Computed values

formula & space group & theory & magnetic moment [μB per atom] \\
\hline
triclinic PtAu$_2$ZrO$_5$ & P-1 & DFT-r2SCAN & 0.00 \\